Simulation summary

crystal	space group	system	theory	remark	result
V₃InO₉	C2/c, #15	element: O	PBEsol	with PBEsol standing in	mean shielding of ¹⁷O -406 ppm
pyrochlore Sn₂Lu₂O₇	-	element: O	r2SCAN-L	-	mean shielding of ¹⁷O 59 ppm; spread of ¹⁷O's shielding between its sites 153 ppm
V₃GaO₉	C2/c, #15	element: O	PBEsol	-	mean shielding of ¹⁷O -415 ppm; spread of ¹⁷O's shielding between its sites 103 ppm